Computed values

Compound, Space group, Case, Theory, Remark, Result
zirconium tin sulfide ZrSnS4, C2/c, -, TM, doubtful: it includes the strain energy of another functional's geometry, formation energy per atom -1.06 eV per atom
intermetallic BaLa2Co, R3m, -, r2SCAN meta-GGA, -, B_0 20 GPa
iron telluride Fe2Te, P-3m1, -, PBEsol+DMFT, -, computed E_g 0.00 eV
barium calcium zinc sulfide BaCaZnS3, Cmcm, "point defect Ca_Ba^{0}, simulation box of 36 atoms", DFT (PBEsol), -, computed widest band gap in the vicinity of the Fermi level 2.029 eV; computed energy separation between the highest filled and lowest empty states 2.029 eV
Ti2RuB2, P4/mbm, -, r2SCAN meta-GGA, -, lattice parameter along the a axis 5.845 Å; c-axis lattice parameter 3.185 Å
cadmium actinium oxide CdAc2O4, Fmmm, -, SG4, -, computed E_g 0.69 eV
Ti2Al3, I4/mmm, "(100) surface, 4.2 Å film", HSE06 hybrid DFT, -, computed E_g 0.00 eV
ordered PdGe0.5Si0.5, P2_1, "(100) facet, 4.9 Å thin film", HSE06 hybrid DFT, -, computed E_g 0.00 eV